Calculated properties

Calculations on AlNi2Sc6 in Immm with r2SCAN yield a real part of the dielectric function at 633 nm of -3.2 and an imaginary part of the dielectric constant at a wavelength of 633 nm of 18.

Calculations on Ir3La2Ge in R-3m with r2SCAN yield a real part of the dielectric function at 633 nm of 1.3 and an imaginary part of the dielectric constant at a wavelength of 633 nm of 21.

With r2SCAN, we obtain for FeCrVNb in F-43m a real part of the dielectric function at 633 nm of 0.82 and an imaginary part of the dielectric constant at a wavelength of 633 nm of 27.

Calculations on MoTi4C4 in I4/m with r2SCAN yield a real part of the dielectric function at 633 nm of 3.7 and an imaginary part of the dielectric constant at a wavelength of 633 nm of 17.

Calculations on Fe5Ge in Cmmm with r2SCAN yield a real part of the dielectric function at 633 nm of -3.8 and an imaginary part of the dielectric constant at a wavelength of 633 nm of 18.

With r2SCAN, we obtain for IrTi3C in Imma a real part of the dielectric function at 633 nm of 6.7 and an imaginary part of the dielectric constant at a wavelength of 633 nm of 19.

Calculations on Cu2AuAsS4 in I-42m with r2SCAN yield a real part of the dielectric function at 633 nm of 8.3 and an imaginary part of the dielectric constant at a wavelength of 633 nm of 4.6.

Calculations on Al2Sr2Ge3 in C2/m with r2SCAN yield a real part of the dielectric function at 633 nm of 13 and an imaginary part of the dielectric constant at a wavelength of 633 nm of 11.

Calculations on RhCa3C4 in C2/m with r2SCAN yield a real part of the dielectric function at 633 nm of 5.7 and an imaginary part of the dielectric constant at a wavelength of 633 nm of 5.1.

Calculations on K3SrB2O6 in P-3m1 with r2SCAN yield a real part of the dielectric function at 633 nm of 1.8 and an imaginary part of the dielectric constant at a wavelength of 633 nm of 0.02.

Calculations on In9Co2Sr in P6/mmm with r2SCAN yield a real part of the dielectric function at 633 nm of -2.3 and an imaginary part of the dielectric constant at a wavelength of 633 nm of 30.

With r2SCAN, we obtain for Pt2PdCa2 in C2/c a real part of the dielectric function at 633 nm of -0.44 and an imaginary part of the dielectric constant at a wavelength of 633 nm of 18.